Li2Tl2STe2Se (#5) | r²SCAN | mh* (harmonic average over directions): 0.399 m₀ | highest zone-center phonon frequency of the computed cell: 355.1 1/cm | ΔH_mix relative to Li2Tl2STe3 (C2) and Li2Tl2SSe3 (C2): 5.515 meV atom⁻¹
La2AuAl7 (#99) | LDA | volume: 20.2 Å3/atom
Cr3FeAl4 (#123) | HSE (remark: not the ground state; doubtful) | formation energy per atom: -0.12 eV/atom
NaAgF2 (#12) | AFQMC | cohesive energy of the solid: 3.438 eV/atom